Simulation summary

Task: estimate the PBEsol result for a (101) film of PdNb (about 9 Å thick ({111} on the underlying cubic axes)).
Answer: work function 4.75 eV

Task: estimate the PET-OMAD-S (machine-learned potential) result for the (010) facet of Sn2Pb3S2Te3 (Cm) (6.5 Å film).
Answer: γ_surf 0.48 J m⁻²

Task: estimate the LDA result for Sr substituting for Ca in a sheet of CaHI (25% Sr).
Answer: VBM depth below vacuum 6.59 eV

Task: estimate the r²SCAN result for SnPbMg2Te4 (P2/m).
Answer: heat of formation -0.66 eV per atom

Task: estimate the PBEsol result for the (010) facet of laurionite-type HPbOI (10.4 Å film).
Answer: VBM depth below vacuum 5.40 eV

Task: estimate the PBEsol result for a neutral yttrium vacancy defect in FeYSi (P4/nmm) (24-atom cell).
Answer: DOS within ~0.4 eV of EF 0.922 states/eV per atom

Q: What does r2SCAN-L give for δ3-molybdenum mononitride?
A: The DOS within ~0.4 eV of EF is 0.401 states/eV per atom.

Task: estimate the HSEsol result for the (0001) facet of Fe3Si (triiron silicide) (P6_3/mmc) (6.1 Å film) (remark: doubtful).
Answer: work function 4.77 eV

Task: estimate the r²SCAN result for Cu4ScP2 (P4_2/mnm).
Answer: unit cell dimension a 7.081 Å and lattice parameter c 3.700 Å

Task: estimate the PBEsol result for Bi2AuTe (R-3m) (remark: doubtful: it relaxed to a cell whose proportions differ from the given one's by over 8%).
Answer: DOS within ~0.4 eV of EF 0.548 states/eV per atom

Task: estimate the r2SCAN+SOC result for the (110) surface of Ta4WRu (P4/mmm) (9.0 Å film).
Answer: DOS within ~0.2 eV of EF 0.767 states/eV per atom

Task: estimate the optB88-vdW result for Ga2Al3InTe3Se3 (Cm) (remark: doubtful: it includes the strain energy of another functional's geometry).
Answer: mixing enthalpy with respect to Cm InGa5Te3Se3 and Cm InAl5Te3Se3 -6.433 meV/atom

Q: What does r²SCAN give for the (010) facet of Ga2IrLa5 (Pbam) (6.0 Å film)?
A: The average nearest-neighbor distance ⟨dNN⟩ is 2.924 Å, the separation of the film's two opposite outermost atomic planes is 4.717 Å and the minimum nearest-neighbour distance is 2.683 Å.

Task: estimate the MS0 result for a platinum-for-gold substitution (next to 4 Al, 1 Au and 5 Mn) in AlAu3Mn2 (P4mm) (1 in 12) (remark: doubtful: it includes the strain energy of another functional's geometry).
Answer: substitution energy E_sub -0.83 eV

Q: What does r²SCAN give for Al5AgNiRhCo2 (Amm2)?
A: The mass density is 6.838 g/cc, the average nearest-neighbor distance ⟨dNN⟩ is 2.468 Å, the unit cell dimension a is 2.901 Å, the length of lattice vector b is 4.174 Å, the lattice parameter c is 20.95 Å and the average distance between Ni and its 8 nearest neighbours is 2.521 Å.

Task: estimate the PBEsol result for the (010) facet of SnS (tin monosulfide) (P2_12_12_1) (8.9 Å film).
Answer: γ_surf 0.33 J m⁻²

Q: What does PET-OMat-S (machine-learned potential) give for a neutral strontium vacancy defect in AuPtSr2N (P4/mmm) (30-atom cell, from the pure elements)?
A: The formation energy is 2.30 eV.

As measured, NiCo (Fm-3m) has an ordered moment of 1.8 μB (for Co, neutron diffraction).
Q: What does PBEsol give for NiCo (P-3m1)?
A: The DOS within ~0.4 eV of EF is 1.080 states/eV per atom, the DOS spin polarization near EF is -62.42 % and the largest atomic spin magnetic moment is 1.663 μB.

Task: estimate the r²SCAN result for Y2Ir2O7 (yttrium iridate) (Fd-3m).
Answer: ν (Hill average) 0.331, vL (polycrystal) 6.204 km s⁻¹, vt (polycrystal) 3.115 km s⁻¹ and θD from the mean sound velocity 455.6 K

Q: What does r²SCAN give for AgBa6N (R-3)?
A: The unit cell dimension a is 7.670 Å and the lattice parameter c is 22.14 Å.

Task: estimate the r²SCAN result for a neutral nickel vacancy defect (site 1 of 2) in Ni6TaHf (P-6m2) (24-atom cell, from the pure elements).
Answer: formation energy 1.79 eV

Task: estimate the r²SCAN result for a cadmium-for-silver substitution in ZrAg3KSe4 (P-43m) (8.33% Cd).
Answer: average distance from the dopant site to its 4 nearest neighbors 2.764 Å and change in cell volume per atom 1.213 %

Q: What does r²SCAN give for a neutral Sr vacancy (site 1 of 4) in Sr6IrRh (Amm2) (24-atom cell)?
A: The average displacement of first-nearest-neighbor atoms away from the defect site is 0.325 Å and the maximum host-atom displacement Δr_max is 0.354 Å.

Task: estimate the HSE03 result for IrMnTi4 (P4/mmm).
Answer: net magnetic moment μ 0.03 μB/atom

Task: estimate the optB88-vdW result for neutral antisite copper on the niobium sublattice in AlCuNb (I4mm) (27-atom cell, from the pure elements) (remark: doubtful: it includes the strain energy of another functional's geometry).
Answer: formation energy 0.86 eV

Task: estimate the TPSS result for a neutral tantalum vacancy defect in RuTa2Si2 (C2/m) (30-atom cell, from the pure elements) (remark: doubtful: it includes the strain energy of another functional's geometry).
Answer: formation energy 3.05 eV

Task: estimate the LDA result for HfZrTaSe6 (P3m1).
Answer: DOS within ~0.4 eV of EF 0.312 states/eV per atom

Q: What does PBEsol give for Mg12Rb2CsAs9 (Cmmm)?
A: The electron effective mass is 0.35 mₑ.

Task: estimate the r²SCAN result for Fe substituting for Cu (next to 12 Cu) in CoCu4Al2 (R-3m) (6.25% Fe).
Answer: unit cell dimension a 2.647 Å, lattice parameter c 42.53 Å, average distance from the dopant site to its 12 nearest neighbors 2.591 Å and change in cell volume per atom 0.491 %

Task: estimate the PBEsol+DMFT result for CoFe3 (P4/nmm).
Answer: largest local d moment surviving at long times in the paramagnet 2.162 μB and max. d-shell μ_inst 2.538 μB

Task: estimate the PBEsol result for a neutral indium vacancy defect (site 2 of 6) in ordered In0.75Ga0.125Al0.125N (Cm) (32-atom cell, from the pure elements).
Answer: formation energy 6.24 eV

Task: estimate the optB88-vdW result for an arsenic-for-molybdenum substitution in scheelite-type strontium molybdate (1 in 4) (remark: doubtful: it includes the strain energy of another functional's geometry).
Answer: substitution energy E_sub 6.33 eV